Simulation summary

compound  case  functional  remark  In 1s binding energy shift without final-state effects, relative to the In average in the defect-free film [eV]  In 1s binding energy shift in the initial-state approximation, relative to the same atom without the defect [eV]
amorphous InGaZnO4  In atom (bonded to 5 O; 2.68 Å from the defect) at an O vacancy holding two H (charge +2; as one H on metal and a hydroxyl; the missing O was bonded to 3 In; nearest metals In at 2.0 Å, In at 2.1 Å, In at 2.3 Å, Zn at 3.1 Å and In at 3.2 Å)  r2SCAN meta-GGA  not checked against measurements; a learned potential made the glass; without the cell's charged background, about 0.2 eV higher per unit of positive charge; with the core hole its sign may differ  0.07  0.24